Calculated properties

Calculations on the gas-phase dissociative electron attachment e⁻ + VO(OiPr) → VO⁻ + OiPr with ωB97M-V//ωB97X-D3(BJ) (remark: not checked against measurements) yield an Eth (thermochemical, 0 K) of 2.95 eV.

With B2GP-PLYP-D3(BJ)//ωB97X-D3(BJ), we obtain for the gas-phase ion-pair formation e⁻ + Ag(PMe3) → Ag⁻ + PMe3⁺ + e⁻ (remark: not checked against measurements) an Eth (thermochemical, 0 K) of 7.08 eV.

Calculations on the electron-induced dipolar dissociation of gaseous AsH(CF3) into AsH⁺ and CF3⁻ with CCSD(T)//ωB97X-D3(BJ) (remark: not checked against measurements) yield an Eth (thermochemical, 0 K) of 10.24 eV.

With CCSD(T)//ωB97X-D3(BJ), we obtain for the AlF(NH2) + F⁺ + 2e⁻ channel in the electron ionization of gas-phase AlF2(NH2) (remark: not checked against measurements) an Eth (thermochemical, 0 K) of 24.15 eV.

With B2GP-PLYP-D3(BJ)//ωB97X-D3(BJ), we obtain for dissociative electron ionisation of an isolated SnF2Br2 molecule into SnF2Br⁺, atomic bromine and 2 outgoing electrons (remark: not checked against measurements) an Eth (thermochemical, 0 K) of 12.29 eV.

With B2GP-PLYP-D3(BJ)//ωB97X-D3(BJ), we obtain for the gas-phase dissociative electron attachment e⁻ + InMeF(dmp) → InF(dmp) + CH3⁻ (dmp: 3-dimethylaminopropyl) (remark: not checked against measurements) an Eth (thermochemical, 0 K) of 2.76 eV.

Calculations on the gas-phase dissociative electron attachment e⁻ + TiCl(OEt) → Ti(OEt)⁻ + Cl with ωB97M-V//ωB97X-D3(BJ) (remark: not checked against measurements) yield an Eth (thermochemical, 0 K) of 4.50 eV.

Calculations on the gas-phase dissociative electron attachment e⁻ + FeCp(SiH3)(CO)2 → FeCp(SiH3)(CO)⁻ + CO with PBE0-D3(BJ)//ωB97X-D3(BJ) (remark: not checked against measurements; the double hybrid and the other functionals disagree) yield an Eth (thermochemical, 0 K) of 0.33 eV.

With r2SCAN-D4//ωB97X-D3(BJ), we obtain for the gas-phase ion-pair formation e⁻ + HfOCl2 → HfOCl⁺ + Cl⁻ + e⁻ (remark: not checked against measurements) an Eth (thermochemical, 0 K) of 9.10 eV.

With CCSD(T)//ωB97X-D3(BJ), we obtain for the gas-phase dissociative ionization e⁻ + CF3CH2CH3 → CF3 + C2H5⁺ + 2 e⁻ (parent molecule: 1,1,1-trifluoropropane) an Eth (thermochemical, 0 K) of 12.44 eV.

Calculations on the IrClBr2 + Br⁺ + 2e⁻ channel in the electron ionization of gas-phase IrClBr3 with ωB97M-V//ωB97X-D3(BJ) (remark: not checked against measurements; a ground state's spin is unsure) yield an Eth (thermochemical, 0 K) of 13.34 eV.

With r2SCAN-D4//ωB97X-D3(BJ), we obtain for the electron-induced ion-pair dissociation of gaseous GeF4(PH3) into PH3⁺ and GeF4⁻ (remark: not checked against measurements) an Eth (thermochemical, 0 K) of 8.28 eV.

With CCSD(T)//ωB97X-D3(BJ), we obtain for the EI fragmentation CO + e⁻ → O⁺ + C + 2e⁻ in the gas phase (remark: not checked against measurements) an Eth (thermochemical, 0 K) of 24.50 eV.

With PBE0-D3(BJ)//ωB97X-D3(BJ), we obtain for electron-impact ion-pair formation of Os⁺ and F⁻ from gas-phase OsF (remark: not checked against measurements; includes a large, rough spin-orbit shift) an Eth (thermochemical, 0 K) of 9.40 eV.

With B2GP-PLYP-D3(BJ)//ωB97X-D3(BJ), we obtain for the gas-phase dissociative electron attachment e⁻ + TaCl3(OEt) → TaCl2(OEt)⁻ + Cl (remark: not checked against measurements) an Eth (thermochemical, 0 K) of 3.56 eV.

Calculations on the gas-phase dissociative electron attachment e⁻ + SnMe3(OAc) → SnMe2(OAc)⁻ (rearranged) + CH3 with B2GP-PLYP-D3(BJ)//ωB97X-D3(BJ) (remark: not checked against measurements) yield an Eth (thermochemical, 0 K) of 0.71 eV.